DFT results

α-quartz SiO2 (space group P3221), Tc on Si's site, charge -1, spin 2, about C2 symmetry, nucleus: O with 2 Si at 1.61 to 1.63 Å, 4.24 Å from the atom with the most spin, mean of 2 alike
functional: r2SCAN on HSE06 geometries
remark: in a test radical the isotropic part was over 25% off the all-electron value
isotropic ¹⁷O hyperfine coupling a: -0.85 MHz
axial ¹⁷O hyperfine coupling b (A∥ = a + 2b): -0.36 MHz

a free-standing (001) film of 6 cation layers cut from α-PbO2-type (Pbcn) TiO2, indexed on a 4.5 × 5.5 × 4.9 Å cell, 2×1 cell, with 5 H2O taken up on each face per 50 Å² cell
functional: one-shot HSE06 on r2SCAN+rVV10 orbitals and geometries
remark: not checked against measurements; these methods wrongly put other TiO2 phases below rutile
energy relative to the bulk rutile (P42/mnm) phase and free H2O at 0 K: -92.1 meV per cation
energy of the crystal that it was cut from relative to the bulk rutile (P42/mnm) phase: -8.7 meV per cation